Computed values

Ga2TeS (P-3m1), sheet, 2 layers | TM | E_vac − E_VBM 5.34 eV
monoclinic SnTeS4 (P2/m, no. 10), two-dimensional crystal, thickness of 4 layers | PBEsol+D3(BJ) | E_vac − E_VBM 5.91 eV
monoclinic ZnHg4CdS6 (Cm, no. 8), (010) facet, 12.2-Å-thick slab | HISS | E_vac − E_VBM 6.67 eV
PbLiCsSe2, slab cut parallel to the (001) plane, ≈10-Å-thick layer with the outermost Cs substituted by K, indices in the ordered crystal's lattice basis | GGA-PBEsol | E_vac − E_VBM 4.12 eV
KCs2I3, slab cut parallel to the (11-20) plane, approx. thickness: 10 Å, orientation: {110} (parent cubic basis), substitution: Tl for outermost Cs | r2SCAN meta-GGA | E_vac − E_VBM 5.80 eV
KCdAs (P4/nmm), (100) surface, 11.3 Å film | DFT-LDA | E_vac − E_VBM 3.59 eV
orthorhombic CdNaAs (Pnma, no. 62), (001) facet, 8.0-Å-thick slab | GGA-PBEsol | E_vac − E_VBM 3.18 eV
AlAsSiS (P3m1), sheet, 1 layer | DFT-LDA (remark: doubtful) | E_vac − E_VBM 5.91 eV
monoclinic ZrSSe (P2/m, no. 10), two-dimensional crystal, thickness of 2 layers | r²SCAN+D3(BJ) | E_vac − E_VBM 6.20 eV
monoclinic W2SrO6 (C2/m, no. 12), (010) facet, 4.4-Å-thick slab | HSE06 hybrid DFT | E_vac − E_VBM 7.10 eV
orthorhombic PdRbCsSe2 (Imm2, no. 44), (100) facet, 7.6-Å-thick slab | rev-vdW-DF2 | E_vac − E_VBM 2.82 eV
monoclinic Al3BNP3 (Cm, no. 8), (010) facet, 5.2-Å-thick slab | GGA-PBEsol | E_vac − E_VBM 5.20 eV
monoclinic Ga4InAs5 (Cm, no. 8), (010) facet, 8.1-Å-thick slab | BEEF-vdW | E_vac − E_VBM 5.19 eV
monoclinic ZnSr2NAs (P21/m, no. 11), (100) facet, 6.5-Å-thick slab | r2SCAN meta-GGA | E_vac − E_VBM 2.25 eV
rhombohedral RhCoF6 (R-3, no. 148), (11-20) facet, 12.4-Å-thick slab | HSE06 hybrid DFT | E_vac − E_VBM 9.00 eV
Cs2KRhCl6 (Fm-3m), (110) surface, 7.4 Å film | GGA-PBEsol | E_vac − E_VBM 5.20 eV
rhombohedral Al5As2Sb3 (R3m, no. 160), (11-20) facet, 6.3-Å-thick slab | GGA-PBEsol | E_vac − E_VBM 5.07 eV
Li4BaBi2 (R-3m), (10-10) surface, 5.6 Å film | GGA-PBEsol (remark: doubtful: the cells may differ in a second way, such as a distortion that only some of them made, so their differences needn't come from the stated change) | E_vac − E_VBM 3.14 eV
orthorhombic YBO2Se (Cmc21, no. 36), (100) facet, 5.6-Å-thick slab | HSE06 hybrid DFT | E_vac − E_VBM 5.74 eV
K2PbSnAs2 (P3m1), (11-20) surface, 10.5 Å film | rev-vdW-DF2 | E_vac − E_VBM 3.60 eV
InGaAl2P2Sb2 (Cm), (010) surface, 6.2 Å film | PBEsol+D3(BJ) | E_vac − E_VBM 4.94 eV
orthorhombic PbBrI (Pnma, no. 62), (110) facet, 10.0-Å-thick slab | rMS-RPBEl | E_vac − E_VBM 6.06 eV
orthorhombic Sn2Se3 (Pnma, no. 62), (001) facet, 21.4-Å-thick slab | MS1 | E_vac − E_VBM 5.18 eV
monoclinic TiZrHf2Se8 (C2/m, no. 12), two-dimensional crystal, thickness of 3 layers | HSE12s | E_vac − E_VBM 5.99 eV
CdTe (Pnma), (001) surface, 15.3 Å film | GGA-PBEsol | E_vac − E_VBM 5.24 eV; vs experimental value: CdTe (F-43m): ionisation energy 5.72 eV
RbK4F5, (110) film, about 11 Å thick ({321} on the underlying cubic axes), with Tl for the outermost K | SOGGA | E_vac − E_VBM 6.08 eV
tetragonal Au2BaSi (I41/amd, no. 141), (110) facet, 3.8-Å-thick slab | LAK | E_vac − E_VBM 3.49 eV
orthorhombic CsHO (Pnma, no. 62), (100) facet, 6.6-Å-thick slab | DFT-LDA | E_vac − E_VBM 3.80 eV
orthorhombic BiMnS2Cl (Pnma, no. 62), (010) facet, 3.8-Å-thick slab | HSE06 hybrid DFT (remark: not the ground state) | E_vac − E_VBM 6.62 eV
KBiSeTe (R3m), (11-20) surface, 4.4 Å film | DFT-LDA | E_vac − E_VBM 4.68 eV
monoclinic NbFeSr2O6 (P21/c, no. 14), (010) facet, 5.6-Å-thick slab | HISS (remark: not the ground state) | E_vac − E_VBM 5.65 eV
KInSe (Cmcm), (001) surface, 13.0 Å film | r2SCAN meta-GGA | E_vac − E_VBM 3.55 eV